DFT results

[HSE06 on r2SCAN geometries] amorphous In-Ga oxide (In:Ga = 1:2), In atom (bonded to 6 O; 2.45 Å from the defect) at an O vacancy holding two H (charge +2; as one H on metal and a hydroxyl; the missing O was bonded to 2 In and 1 Ga; nearest metals Ga at 1.9 Å, In at 2.7 Å, Ga at 3.0 Å, Ga at 3.2 Å and In at 3.4 Å) (remark: such values missed their lab check, which had only other elements; a learned potential made the glass): ¹¹⁵In NQCC (C_Q) = -136 MHz
[DD-r2SCAN] cubic BAs [F-43m], Cr atom occupying a B lattice site (Cr_B), net spin moment: 2 μB for charge +1, 3 μB for charge 0 (remark: may be a broken-symmetry spin state; from an extrapolated curve; such barriers missed their lab check, and real ones can be far lower): classical activation energy for hole capture at charge 0, from the CC diagram = 0.05 eV
[r2SCAN on r2SCAN+rVV10 geometries] bare hexagonal La2O3(0001), Hf atom (bonded to 4 Cl, and to O of the surface) of intact adsorbed HfCl4, coverage 0.83 per nm² (remark: a little less sure, as it converged slowly): net Bader charge of the core-ionized hafnium atom, core-hole charge included = 2.43 e, ΔN_Bader of the adsorbate (core-hole state minus ground state, overestimates charge transfer) = 0.32
[RPBE//rev-vdW-DF2] Cl loss from adsorbed Al(CH3)2Cl to give Al(CH3)2* and Cl* on the Al/Co termination of CoAl(110) after preadsorption of 6.6 CO/nm², supercell area of 0.91 nm² (remark: it binds differently on the clean surface; the clean surface's value is doubtful): TS energy shift, covered minus clean surface, gas-referenced = 1.53 eV
[HSE06 on r2SCAN geometries] amorphous Ga-Zn mixed oxide with a molar Ga-to-Zn ratio of 1:2, Ga atom (neighbours O at 1.82, 1.88 and 1.88 Å; nearest metal Zn at 2.74 Å; 1.73 Å from the defect) with the most spin in its sphere at an O vacancy holding one H (charge 0; as H on metal; the missing O was bonded to 1 Ga and 2 Zn; nearest metals Zn at 1.2 Å, Ga at 1.7 Å, Zn at 2.5 Å, Zn at 3.3 Å and Ga at 3.4 Å) (remark: not checked against measurements; a learned potential made the glass; it may ionize in a larger cell; this method's Ga and In couplings were 30 to 70% too small in two measured radicals; the isotropic part lacks core polarization; this form is never the stable one in HSE06): isotropic component of the ⁶⁹Ga hyperfine coupling tensor = 1894 MHz, smallest-magnitude principal component of the ⁶⁹Ga HFC tensor = 1829 MHz, ⁶⁹Ga hyperfine coupling Ayy (intermediate-magnitude principal value) = 1833 MHz, principal ⁶⁹Ga hyperfine coupling constant of largest magnitude = 2020 MHz
[DD-r2SCAN] alpha-quartz SiO2, Zr–Zr defect pair (Zr_Si–Zr_Si), most stable geometry for each charge state (remark: the supercell may bias an open shell's anisotropy; depends on the cell's size; not checked against measurements): minimum eigenvalue of the elastic dipole tensor P(q = +1), electron chemical potential at the VBM (positive for a defect that expands the host) = -5.6 eV, intermediate principal component of the defect elastic dipole in charge state +1, Fermi energy at the valence-band maximum, positive for a defect that expands the host = 3.6 eV, highest principal component of the elastic dipole tensor, P_max (charge state +1, Fermi level at the valence band maximum, positive for expansion of the host) = 14.9 eV
[r2SCAN on HSE06 geometries] θ-Al2O3 [C2/m], F on O's site next to interstitial H, charge +1, spin 1/2, on the O site with 3 Al at a mean 1.83 Å, about C1 symmetry, nucleus: O with 4 Al at 1.77 to 2.00 Å, 2.25 Å from the atom with the most spin (remark: this charge is never the stable one; in a test radical the isotropic part was over 25% off the all-electron value): Fermi contact hyperfine coupling a_iso of ¹⁷O = -30.0 MHz, ¹⁷O anisotropic hfi parameter (A∥ − a)/2 = -6.21 MHz
[transition-state theory on RPBE with r2SCAN+rVV10's prefactor] F/Au(100) (single adatom) (remark: the same calculation in r2SCAN+rVV10 missed its lab check on barriers): jump rate per path along the easiest diffusion direction at 25 °C = 1.2e+10 s⁻¹, jump rate per path along the easiest diffusion direction at 100 °C = 4e+10 s⁻¹, jump rate per path along the easiest diffusion direction at 250 °C = 1.6e+11 s⁻¹
[r2SCAN] zinc-blende InP [F-43m], Mg on In's site next to Si on In's site, charge 0, atom: Si with 4 P at 2.27 to 2.30 Å, part of the defect: Si Bader charge q (ground state) = 1.84 e
[rev-vdW-DF2] chd adsorbed on Mo(110) precovered with 1.1 PhMe per nm², 1.75 nm² cell, chd: 1,3-cyclohexadiene (remark: this method missed its lab check on clean surfaces): E_ads (negative if bound) = -2.54 eV
[HSE06-D3//r2SCAN+rVV10] SiMe3(NHSiMe3) adsorbed on fluorinated rutile TiO2(110), with 5.2 terminal F and 5.2 bridging F per nm², coverage 0.87 per nm², reacted: Si2C6H19NF (with F from the surface, unbound), 1 Si-C bond opened and 1 C-N bond formed (remark: not checked against measurements; electrons probably enter the slab's conduction band, so it's sensitive to the cell and method; depends on the slab's thickness; the surface is metastable, as it has a lower form; other products may be lower): ΔE_ads, reactive, from the gas phase (exothermic < 0) = -2.02 eV
[r2SCAN] Ge dangling bond backed by Si_2Ge, with added F, in the interface region of SiO2 on a strain-relaxed Si0.5Ge0.5(001) substrate, at a depth of 0.9 Å in the Si0.5Ge0.5 from interface 1 (remark: one site in one model; shallow levels aren't counted; a lower structure may be missing): stable charge state q for EF anywhere in the Si0.5Ge0.5 band gap = 0.00 e
[ωB97M-V//r2SCAN+rVV10] (11-20) surface of α-AlF3, ligand transfer F* + SiHCl(CH3)2 → Cl* + SiHF(CH3)2, which hands Cl to a top Al atom (originally bonded to 5 F), 1.39 nm² supercell (remark: not checked against measurements): energy of the most strongly bound state found relative to the separated reactants = -1.56 eV
[r2SCAN+rVV10 on rescaled rev-vdW-DF2 geometries] substitutional S at the Si site 3.8 Å below the Co/Si-terminated CoSi2(110) surface (remark: the same calculation in rev-vdW-DF2 missed its lab check on pure metals): reaction energy for substituting S for Si, consuming H2S(g) and releasing H2(g) and Si(s) = 0.92 eV
[harmonic transition-state theory on r2SCAN+rVV10//rev-vdW-DF2] reaction Al(Me-amd)* → Al* + Me-amd* on Al-terminated NiAl(100), Me-amd: N,N'-dimethylacetamidinate (remark: the same calculation in rev-vdW-DF2 missed its lab check on barriers): log10(k1/s⁻¹), forward step, T = 200 °C = 4.0, log10(k1/s⁻¹), forward step, T = 300 °C = 5.7, log10(k1/s⁻¹), forward step, T = 400 °C = 6.8, log10 of the reverse reaction rate per site in s⁻¹ at unit coverages and 300 °C = 1.8
[r2SCAN+rVV10] bare Ta(110), C atom (in C2H5; bonded to 2 H and C, and to 3 Ta of the surface) of reacted GaEt3 (split into C2H5Ga (on Ta), C2H5 (on Ta), C2H4 (on Ta) and H (on Ta)), coverage 0.81 per nm² (remark: other products may be lower): d_min(C–H) = 1.12 Å, longest C-H bond distance = 1.13 Å, C–C bond length = 1.53 Å, distance from C to the nearest surface Ta atom = 2.39 Å, d_max(C–Ta) to the surface = 2.45 Å, height above the topmost non-hydrogen atom of the adsorbate-free surface = 1.8 Å